Simulation summary

Mn5Ni [P-62m]
functional: PBEsol
formation enthalpy: -0.05 eV/atom

Hf2SnS4Te2 [Cm]
functional: r2SCAN
remark: doubtful: it includes the strain energy of another functional's geometry
formation enthalpy: -1.11 eV/atom

sodium lead mercury chloride (Na2PbHgCl6) [R3]
functional: PBEsol
formation enthalpy: -1.28 eV/atom

La2Te2S [R-3m]
functional: vdW-DF-cx
remark: doubtful: it includes the strain energy of another functional's geometry
formation enthalpy: -1.63 eV/atom

magnesium cadmium zinc oxide (MgCd4ZnO6) [Pm]
functional: r2SCAN
formation enthalpy: -1.43 eV/atom

Ca4TeSIBr [P2/m]
functional: PBEsol+D3(BJ)
remark: doubtful: it includes the strain energy of another functional's geometry
formation enthalpy: -1.73 eV/atom

MnFe2Co [R-3m]
functional: MACE-MPA-0 (machine-learned potential)
formation enthalpy: 0.06 eV/atom

cadmium yttrium scandium nitride (CdY2ScN) [P4/mmm]
functional: PET-OMAD-S (machine-learned potential)
formation enthalpy: -1.01 eV/atom

LaRuRhAs2 [I-4m2]
functional: HSE06
formation enthalpy: -1.06 eV/atom

cadmium zinc selenide (CdZnSe2) [P63mc]
functional: PET-OMAD-S (machine-learned potential)
formation enthalpy: -0.59 eV/atom

ZnGa2SiP4 [I-42m]
functional: HSE06
formation enthalpy: -0.45 eV/atom

La2Zn2AsP [C2/m]
functional: r²SCAN+SOC
remark: doubtful: it includes the strain energy of another functional's geometry
formation enthalpy: -0.99 eV/atom

InGaPAs [Pmm2]
functional: revTPSS
remark: doubtful: it includes the strain energy of another functional's geometry
formation enthalpy: -0.22 eV/atom

AlAsO4 [P2/c]
functional: r²SCAN+D3(BJ)-ATM
remark: doubtful: it includes the strain energy of another functional's geometry
formation enthalpy: -2.18 eV/atom
lab value: AlAsO4 (P3121): formation enthalpy = -1431.1 kJ/mol (298.15 K)

intermetallic V2Ni3 [I4/mmm]
functional: PET-OMat-S (machine-learned potential)
formation enthalpy: -0.17 eV/atom

In3GaP3As [Amm2]
functional: OFR2
formation enthalpy: -0.33 eV/atom